## Fe3Co [Pmmn]
HSE12 results
theoretical band gap: 0.00 eV